DFT results

With r²SCAN, we obtain for an O atom (bonded to 2 In, 1 Ga and 1 Zn; 2.79 Å from the defect) at interstitial H (charge -1; as H on metal; nearest metals In at 1.8 Å, Zn at 2.0 Å, Zn at 2.4 Å, Zn at 2.5 Å and In at 3.2 Å) in low-density non-crystalline InGaZnO4 (mass density 5.24 g/cm³) (remark: not checked against measurements; a learned potential made the glass; usually not the lowest form at this charge; without the cell's charged background, about 0.2 eV higher per unit of positive charge; with the core hole its sign may differ) an O 1s BE shift (initial state only) vs. mean O BE of the defect-free film of -0.33 eV and an O 1s binding energy shift in the initial-state approximation, relative to the same atom without the defect of -0.34 eV.